ordered Mg0.75Zn0.25O (P3m1, #156), -2% uniaxial strain along [0001] by PET-MAD-S 1.6 (machine-learned potential) => strain-induced change in total energy 2.250 meV atom⁻¹, uniaxial stress σ (positive in tension) -3.016 GPa
In3Al4P7 (R3m, #160), +2.4% uniaxial strain along [1-100] by DFT (PBEsol) (remark: without LO-TO splitting) => ω_max(Γ) 457 cm-1
KBiSTe (R3m) by hybrid DFT (HSE06) => cell parameter a 4.323 angstrom, c-axis length 23.63 angstrom, crystal density 5.310 g/cm³, mean nearest-neighbor separation 3.023 angstrom
K2AuBr2Cl2 (Cmmm, #65), -1.5% biaxial strain in the (001) plane, other dimensions held by DFT (r2SCAN) (remark: without LO-TO splitting) => ω_max(Γ) 268 cm-1
CaCu2Sn2 (C2/m, #12) by AM05 (remark: without LO-TO splitting) => ω_max(Γ) 230 cm-1
Cs3OI (Pm-3m, #221) by DFT-LDA (remark: without LO-TO splitting) => ω_max(Γ) 82 cm-1
Sb4S5 (P21, #4) by DD-RSH-CAM => calculated energy band gap 2.27 eV
ordered Ag2PdGa0.5Al0.5 (P-6m2, #187) by SevenNet-l3i5 (machine-learned potential) => K0 105 GPa
ordered HfSi0.5Ge1.5N4 (C2/m, #12) by r²SCAN+D3(BJ)-ATM => calculated energy band gap 0.56 eV
chalcopyrite LiGaSe2 by DFT (PBEsol) => formation energy -0.89 eV atom⁻¹
La2FeZnO6 (R-3, #148), at 5 GPa by DFT (r2SCAN) (remark: doubtful; without LO-TO splitting) => ω_max(Γ) 674 cm-1
ZrIr2Zn (Fm-3m, #225) by DFT (r2SCAN) (remark: doubtful) => electron-phonon coupling parameter 0.041, electronic MFP λe (T = 300 K) 67.91 nm